First-principles data

According to PET-MAD-S 1.6 (machine-learned potential), tetragonal YRh2Sn [I4/mmm] (remark: doubtful: it relaxed to a cell whose proportions differ from the given one's by over 8%) has an incompressibility of 143 GPa.

According to PET-OMAD-S (machine-learned potential), trigonal Be3Cd3S5Se [P3m1] has an incompressibility of 67 GPa.

At the PBEsol level, tetragonal Mg2HgO3 [I4/mmm] shows an incompressibility of 144 GPa.

According to PET-OMat-S (machine-learned potential), Mo2NiSi2 [P4/mbm] has an incompressibility of 214 GPa.